DFT results

Task: estimate the r2SCAN result for Li4V3Mo5N12 in P321 (remark: the magnetic order is undecided).
Answer: maximum on-site magnetic moment 0.72 μ_B, μ_0M 0.07 T, magnitude of the spin polarisation P at the Fermi energy 67 % and E(lowest non-FM order) − E(FM) 4 meV per magnetic atom

Q: What does r2SCAN+U give for NiScSbO5 in Cc, #9?
A: The maximum on-site magnetic moment is 1.69 μ_B, the μ_0M is 0.00 T and the E(lowest non-FM order) − E(FM) is -1.5 meV per magnetic atom.

Q: What does r2SCAN+U give for Fe2ScO2F5 in P2_1/c, #14?
A: The maximum on-site magnetic moment is 3.93 μ_B, the μ_0M is 0.00 T and the E(lowest non-FM order) − E(FM) is -178 meV per magnetic atom.

Q: What does r2SCAN give for GeMoO4 in P21?
A: The maximum on-site magnetic moment is 0.31 μ_B, the μ_0M is 0.00 T and the magnitude of the spin polarisation P at the Fermi energy is 0.00 %.